Calculated properties

Task: estimate the HSE06 (partly with r²SCAN force constants) + T-matrix and Boltzmann transport result for O replacing C in 4H-CSi (4H, hexagonal carbon site, +2 charge state, defect density 1e20 cm⁻³, electron-phonon scattering neglected, isotropic average) (remark: the same calculation in r2SCAN missed its lab check on dopants that give free carriers; the defect's scattering is probably a little low).
Answer: lattice thermal conductivity κL at room temperature including only the force-constant perturbation of the defect 254 W m⁻¹ K⁻¹